DFT results

r²SCAN+rVV10 gives the (001) surface of La<sub>4</sub>GeAsSe<sub>2</sub> in P2/m (half a layer of AsSe termination above 2 La) a tensile surface stress averaged over directions of -0.3 N/m.
r2SCAN gives the (110) surface of Cu2MgSiS4 in Pmn21 (ending in MgS over CuS) a tensile surface stress averaged over directions of -0.2 N/m.
r2SCAN gives the (0001) surface of HfRu3Ga2 in P-3m1 (ending in half a plane of Ru over Ga) a tensile surface stress averaged over directions of 2.3 N/m.
r2SCAN gives the (110) surface of Y3AlC in Pm-3m (ending in half a plane of Y over YAlC) a tensile surface stress averaged over directions of 1.3 N/m.
r²SCAN+U predicts that the (0001) surface of SnCoTeO<sub>6</sub> in P-31c (half a layer of Co termination above 3 O) has a tensile surface stress averaged over directions of -2.2 N/m.
r2SCAN gives the (103) surface of HoCo2Ge2 in I4/mmm (ending in Co over Ge) a tensile surface stress averaged over directions of 0.4 N/m.
r2SCAN predicts that the (10-10) surface of WMn<sub>2</sub>Ba<sub>3</sub>O<sub>9</sub> in P-3m1 (half a layer of O termination above BaMnO, 2 O and BaWO) has a tensile surface stress averaged over directions of -0.1 N/m.
r2SCAN predicts that the (103) surface of TbIrGe2 in Immm (ending in TbGe2 over 2 Ge) has a tensile surface stress averaged over directions of 1.7 N/m.
r2SCAN gives the (010) surface of Pt<sub>3</sub>Ta in Pmmn (half a layer of TaPt termination above 2 Pt) a tensile surface stress averaged over directions of 2.7 N/m.
r2SCAN gives the (110) surface of NbW5 in Cmmm (ending in half a plane of Nb over W) a tensile surface stress averaged over directions of 3.2 N/m.
r2SCAN gives the (0001) surface of Mg<sub>2</sub>SrP<sub>2</sub> in P-3m1 (Mg termination above P) a tensile surface stress averaged over directions of 1.0 N/m.
r²SCAN+rVV10 predicts that the (001) surface of Au<sub>2</sub>Cs<sub>3</sub>Br<sub>11</sub> in P2<sub>1</sub>/c (Br termination above Br and AuBr) has a tensile surface stress averaged over directions of 0.2 N/m.
r2SCAN predicts that the (010) surface of Y3Si4 in Cmcm (ending in half a plane of Si over Y) has a tensile surface stress averaged over directions of 0.2 N/m.
r2SCAN gives the (101) surface of Au<sub>5</sub>Rb<sub>7</sub>O<sub>2</sub> in Immm (half a layer of Rb termination above Au) a tensile surface stress averaged over directions of -0.3 N/m.
r²SCAN+rVV10 predicts that the (10-14) surface of Bi2Te3-type In<sub>2</sub>Te<sub>3</sub> in R-3m (Te termination above In, Te, Te and In) has a tensile surface stress averaged over directions of 0.6 N/m.
r2SCAN predicts that the (112) surface of SnPd<sub>5</sub>As in P4/mmm (2 Pd termination above PdSnAs) has a tensile surface stress averaged over directions of 2.2 N/m.
r2SCAN gives the (10-1) surface of Sc<sub>3</sub>YO in P2<sub>1</sub>/c (Sc termination above YSc<sub>2</sub>O) a tensile surface stress averaged over directions of 1.6 N/m.
r2SCAN gives the (101) surface of Cu<sub>2</sub>AgSbS<sub>4</sub> in I-42m (half a layer of Ag termination above S) a tensile surface stress averaged over directions of -0.5 N/m.
r2SCAN gives the (0001) surface of GaAg<sub>2</sub>PdY<sub>4</sub> in R-3m (half a layer of Pd termination above Y) a tensile surface stress averaged over directions of 1.0 N/m.
r2SCAN predicts that the (100) surface of BiPt<sub>2</sub>La<sub>4</sub> in Cmcm (BiPt2La4 termination above BiPt2La4) has a tensile surface stress averaged over directions of 0.8 N/m.
r²SCAN+rVV10 gives the (011) surface of GaNaBr<sub>4</sub> in Pnma (Br termination above Br and Br) a tensile surface stress averaged over directions of 0.0 N/m.
r²SCAN+rVV10 predicts that the (100) surface of SnHgRb<sub>2</sub>Te<sub>4</sub> in I-42m (2 Te termination above Rb<sub>2</sub>HgSn) has a tensile surface stress averaged over directions of 0.1 N/m.
r2SCAN gives the (112) surface of Pd<sub>6</sub>CrSc in P4/mmm (Pd6CrSc termination above Pd6CrSc) a tensile surface stress averaged over directions of 1.6 N/m.
r2SCAN predicts that the (20-1) surface of CrBiO<sub>4</sub>F in C2/m (O termination above Bi) has a tensile surface stress averaged over directions of 0.2 N/m.